Calculated properties

| Compound | Case | Theory | Remark | QCC C_Q for In-115 [MHz] | Quadrupolar asymmetry |
|---|---|---|---|---|---|
| amorphous InGaZnO4 | In atom (bonded to 6 O at 2.12 to 2.32 Å), defect-free, quenched sample 8 | DFT (r2SCAN) | such values missed their lab check, which had only other elements; a learned potential made the glass | 98 | 0.66 |